At the transition-state theory on r2SCAN+rVV10 level, a single Ir adatom at an A step (with a square microfacet) of Ir(111) (remark: this method missed its lab check on barriers; the prefactor is assumed, and may be tenfold off) shows a step-edge exchange rate per path for adatom descent at 25 °C of 1.5e+06 s⁻¹, a step-edge exchange rate per path for adatom descent at 100 °C of 2.7e+07 s⁻¹, a step-edge exchange rate per path for adatom descent at 250 °C of 7.2e+08 s⁻¹ and a step-edge exchange rate per path for adatom descent at 400 °C of 4.5e+09 s⁻¹.
According to transition-state theory on r2SCAN+rVV10, a single Cu adatom at a close-packed step of Mo(110) (remark: this method missed its lab check on barriers; the slab's magnetism may be an artefact; the prefactor is assumed, and may be tenfold off) has a step-edge exchange rate per path for adatom descent at 25 °C of 1.8e-06 s⁻¹, a step-edge exchange rate per path for adatom descent at 100 °C of 0.0067 s⁻¹, a step-edge exchange rate per path for adatom descent at 250 °C of 78 s⁻¹ and a step-edge exchange rate per path for adatom descent at 400 °C of 14000 s⁻¹.